Calculated properties

Compound & Symmetry & Case & Method & Result \\
\hline
Zr$_2$Cu$_2$GaAl & P$\bar{6}$m2, #187 & in the unit cell of Zr$_2$Pt$_2$GaAl & LDA & density of states within about 0.2 eV of the Fermi level 0.739 states/eV per atom \\
Ta$_3$Rh & Fm$\bar{3}$m, #225 & - & HSEsol & lowest optical phonon at the zone centre (negative if imaginary) 158.0 cm⁻¹ \\